Calculated properties

* IrCo2 (P-3m1), -0.8% biaxial strain in the (0001) plane: PBEsol theoretical electronic band gap 0.0 eV
* Cs2RbInF6 (No. 225): PBE0 theoretical electronic band gap 8.3 eV